DFT results

formula	case	method	remark	O 1s binding energy shift in the initial-state approximation, relative to the O mean in the pristine film [eV]	ΔE_B(O 1s, initial state) with respect to the same site in the defect-free cell [eV]
non-crystalline InGaZnO4	O atom (bonded to 2 In and 2 Ga; 3.03 Å from the defect) at an O vacancy holding two H (charge 0; as two H on metals; the missing O was bonded to 2 In, 1 Ga and 1 Zn; nearest metals Ga at 2.1 Å, In at 2.2 Å, Zn at 2.3 Å, In at 2.5 Å and Zn at 3.2 Å)	r2SCAN meta-GGA	not checked against measurements; a learned potential made the glass; with the core hole its sign may differ	0.24	0.09
amorphous indium gallium zinc oxide with an atomic ratio of In:Ga:Zn = 3:1:2	O atom (bonded to 2 In and 2 Zn; 3.26 Å from the defect) at an O vacancy holding one H (charge -1; as H on metal; the missing O was bonded to 2 In and 1 Ga; nearest metals In at 2.0 Å, In at 2.3 Å, Ga at 2.4 Å, Ga at 3.0 Å and Zn at 3.5 Å)	r2SCAN meta-GGA	not checked against measurements; a learned potential made the glass; metals trap two of the electrons, and in HSE06 such forms are almost never as stable as charge +1; without the cell's charged background, about 0.2 eV higher per unit of positive charge; with the core hole its sign may differ	-0.12	-0.10
amorphous In-Zn oxide (In:Zn = 1:1)	O atom (bonded to 2 In and 2 Zn; 2.91 Å from the defect) at an O vacancy (charge 0; the missing O was bonded to 2 In and 3 Zn; nearest metals Zn at 1.7 Å, In at 2.0 Å, Zn at 2.2 Å, Zn at 2.6 Å and In at 2.6 Å)	r2SCAN meta-GGA	not checked against measurements; a learned potential made the glass; with the core hole its sign may differ	0.41	0.22
amorphous indium gallium zinc oxide with an atomic ratio of In:Ga:Zn = 3:1:1	O atom (bonded to 2 In and 2 Ga; 2.35 Å from the defect) at interstitial H (charge -1; as H on metal; nearest metals Ga at 1.7 Å, In at 1.8 Å, Zn at 2.7 Å, In at 3.2 Å and In at 3.3 Å)	r2SCAN meta-GGA	not checked against measurements; a learned potential made the glass; usually not the lowest form at this charge; without the cell's charged background, about 0.2 eV higher per unit of positive charge; with the core hole its sign may differ	0.28	-0.36